Computed values

MgTiPtCu (F4̄3m) by HSE06 → bulk modulus 140 GPa
Ba4Sb3AsO14 (C2/m) by PBEsol → bulk modulus 134 GPa
Mg₃PtAu₂ (P4/mmm) by MACE-MPA-0 (machine-learned potential) → bulk modulus 83 GPa
Sr2BiNbO6 (R-3) by MACE-MPA-0 (machine-learned potential) → bulk modulus 120 GPa
GeSi4C5 (I-4m2) by PET-OMAD-S (machine-learned potential) → bulk modulus 206 GPa
YSc₂In₃Te₆ (C2/m) by SevenNet-0 (machine-learned potential) → bulk modulus 29 GPa
Co2Ga2Ge (P-3m1) by SevenNet-0 (machine-learned potential) → bulk modulus 136 GPa
Ti₂FeSn₃ (Cmmm) by PBEsol (remark: not the ground state) → bulk modulus 98 GPa
CsNaAg₂Te₂ (P3̄m1) by PBEsol → bulk modulus 29 GPa
Zr₄AgCu (P4/mmm) by MACE-MPA-0 (machine-learned potential) → bulk modulus 104 GPa
Ni₃RhSi₈ (Pm3̄m) by r2SCAN → bulk modulus 171 GPa
Sn₅SSe₃Te (R3m) by PET-OMat-S (machine-learned potential) → bulk modulus 31 GPa
Ga₃AlSeTe₅ (Cm) by PET-OMat-S (machine-learned potential) → bulk modulus 20 GPa
Cs₂MgI₃Cl (Immm) by PBEsol → bulk modulus 16 GPa
La₄Zr₄BiPb₃ (I4mm) by PET-MAD-S 1.6 (machine-learned potential) → bulk modulus 63 GPa
ZrAgZn₂ (Fm3̄m) by LDA → bulk modulus 141 GPa
Heusler ZrRu₂Sn by PET-OMAD-S (machine-learned potential) → bulk modulus 197 GPa
Ga₂AlAsSb₂ (I4̄m2) by HSE06 → bulk modulus 68 GPa
Cs₂Li₄BiSb (Pmm2) by PBEsol → bulk modulus 16 GPa
Au₂CuIn (I4/mmm) by PBEsol → bulk modulus 138 GPa
Ga₆AsP₃Sb₂ (P1) by PBEsol → bulk modulus 69 GPa
RbLiCd₃O₄ (Cm) by MACE-MPA-0 (machine-learned potential) → bulk modulus 59 GPa
Sr₂BaPbS₄ (P2/m) by PBEsol → bulk modulus 53 GPa
ZrSn2S3Se3 (P3m1) by rVV10 → bulk modulus 36 GPa
Heusler TiRu₂Sn (Fm3̄m) by PBEsol → bulk modulus 229 GPa
PbCd5Te3S3 (P1) by PET-OMAD-S (machine-learned potential) → bulk modulus 43 GPa
MoNb₂AlC₂ (P3m1) by PBEsol → bulk modulus 222 GPa
ZnYSn2 (I4/mmm) by PBEsol → bulk modulus 69 GPa
Mg₃CdO₄ (Imm2) by PET-MAD-S 1.6+D3(BJ) (machine-learned potential) → bulk modulus 134 GPa
Sr₂AlGa₃S₄Se₄ (Pm) by PBEsol → bulk modulus 37 GPa
NaCa₂TaO₅ (Immm) by MACE-MPA-0 (machine-learned potential) → bulk modulus 112 GPa
NiCuAl₂ (P6̄m2) by EAM (force field) (remark: doubtful: it relaxed to a cell whose proportions differ from the given one's by over 8%) → bulk modulus 74 GPa